Computed values

p(2×2) asymmetric-dimer structure of clean Si(100), reaction B2H6 → B2H5* + H*, 1.18 nm² cell by r2SCAN+rVV10 (remark: not checked against measurements; other bonds change too) -> ΔE_rxn (separated reactants → adsorbed products) -1.95 eV
the reaction NH2* → NH* + H* on Ir(111) precovered with 7.8 NH per nm², 1.03 nm² cell by RPBE//rev-vdW-DF2 (remark: not checked against measurements) -> reaction energy with each species adsorbed separately 0.74 eV
Si3N4 with an amorphous structure, reaction Si-N + HF → Si-F + H-N of one molecule with one Si-N bond, at one 1.66 Å bond picked for a low product, with the attacked Si bonded to 4 N, and the leaving N to 2 Si at an angle of 113° to the bond by r2SCAN on r2SCAN+rVV10 geometries (remark: the same calculation in r2SCAN+rVV10 missed its lab check on reaction energies; a learned potential made the glass; the molecule splits at another bond first; the attacked bond doesn't fully break) -> reaction energy relative to the gas-phase molecule and the pristine glass (negative = exothermic) -1.86 eV
Mo(NH)F3* → Mo(HF)NF2* on the Mo/N-terminated β-Mo2N(001) surface by rev-vdW-DF2 (remark: this method puts whole depositions too far uphill) -> reaction energy with each species adsorbed separately 1.82 eV
reaction WCp2* → W(cyclo[CCHCHCHCH])(Cp)* + H* on W(110) by optB88-vdW//rev-vdW-DF2 (remark: this method puts whole depositions too far uphill) -> reaction energy with each species adsorbed separately -0.79 eV
the reaction Ru(CH3C(CH)CHC(CH2)CH3)(dmpd)* → Ru(dmpd)* + CH3C(CH)CHC(CH2)CH3* on Ru(10-15), dmpd: 2,4-dimethylpentadienyl by rev-vdW-DF2 (remark: this method puts whole depositions too far uphill) -> reaction energy with each species adsorbed separately -0.47 eV
dissociation of adsorbed CH3N(CH3)CH2CHN(CH)CH3 into adsorbed CH3N(CH3)CH2CHN(C)CH3 and H on the Al/Co-terminated CoAl(110) surface by rev-vdW-DF2 (remark: not checked against measurements) -> reaction energy with each species adsorbed separately -0.49 eV
Mo–F bond cleavage in adsorbed MoF, leaving Mo* and F*, on Mo5Si3(110) with Si termination by RPBE//rev-vdW-DF2 (remark: this method puts whole depositions too far uphill) -> reaction energy with each species adsorbed separately 0.90 eV
amorphous Ta2O5 with 4.7 OH per nm², reaction O-[C5H13O2Si]* + Hf(NMe2)4 → O-Hf(NMe2)3* + [C5H13O2Si]NMe2 (Hf(NMe2)4 = tetrakis(dimethylamido)hafnium) at a full inhibitor layer of trimethoxy(propyl)silane (bound by Si(nPr)(OMe)3 + H* → SiC5H13O2* + CH4O; 1.6 per nm²), 1.27 nm² cell by ωB97M-V//r2SCAN+rVV10 (remark: not checked against measurements; one patch of a glass that a learned potential made; other bonds change too; the separated products may be too high; the slab has a lower form) -> overall reaction energy, separated reactants to separated products 0.06 eV
Al(CH2CHCH2)(CH3)2* dissociation into Al(CH3)2* and CH2CHCH2* on the Al/Ni-terminated NiAl(110) surface by r2SCAN+rVV10//rev-vdW-DF2 (remark: this method puts whole depositions too far uphill) -> reaction energy with each species adsorbed separately -0.12 eV
removal of the CH3N(CH3)CH2C(CH3)O ligand from adsorbed Ni(CH3N(CH3)CH2C(CH3)O) on Ni(111) to form Ni* + CH3N(CH3)CH2C(CH3)O* by RPBE//rev-vdW-DF2 (remark: this method puts whole depositions too far uphill) -> reaction energy with each species adsorbed separately 1.12 eV
Si0.5Ge0.5(100), with OH on each dimer's Si and H on its Ge, on alternate sides of the row, reaction O-H* + Hf(NMe2)4 → O-Hf(NMe2)3* + HNMe2 (first ligand exchange), 1.22 nm² cell by r2SCAN+rVV10 (remark: not checked against measurements; one random arrangement of the alloy) -> reaction energy ΔE, separated reactants → separated products -1.52 eV, reaction energy excluding product desorption (separated reactants to adsorbed products) -2.46 eV, desorption energy of the gas-phase product 0.94 eV
surface decomposition of RuCl2(CO)3* to RuCl(CO)3* + Cl* on the Al termination of RuAl(100) by optB88-vdW//rev-vdW-DF2 (remark: this method puts whole depositions too far uphill) -> reaction energy with each species adsorbed separately -0.67 eV
clean Mo(110) surface, reaction Mo(NtBu)2(NMe2)2 → Mo(NtBu)2(NMe2)* + NMe2* (Mo(NtBu)2(NMe2)2 = bis(tert-butylimido)bis(dimethylamido)molybdenum) at a full inhibitor layer of (dimethylamino)trimethylsilane (bound by SiMe3(NMe2) → SiC5H14N* + ½ H2; 2.0 per nm²), 1.54 nm² cell by rev-vdW-DF2//r2SCAN+rVV10 (remark: not checked against measurements; a product has no bond to the surface, and might desorb; the inhibitors move aside, over an unknown barrier) -> ΔE_rxn (separated reactants → adsorbed products) 0.20 eV
reaction Rh(cyclo[CH2CHCHCHCHCH])(MeCp)* → Rh(MeCp)* + cyclo[CH2CHCHCHCHCH]* on Rh(111) by RPBE//rev-vdW-DF2 (remark: this method puts whole depositions too far uphill) -> reaction energy with each species adsorbed separately -1.20 eV
porous low-k organosilicate glass (SiCOH) with two methyl groups per three Si atoms (simulated as Si27C18O45H54), reaction Si-O + H2 → Si-H + H-O of one molecule with one Si-O bond, at one 1.62 Å bond picked for a low transition state, with the attacked Si bonded to 3 O and 1 C, and the leaving O to 2 Si at an angle of 136° to the bond by r2SCAN on r2SCAN+rVV10 geometries (remark: the same calculation in r2SCAN+rVV10 missed its lab check on reaction energies; the glass is a bond-switching model) -> reaction energy relative to the gas-phase molecule and the pristine glass (negative = exothermic) 1.37 eV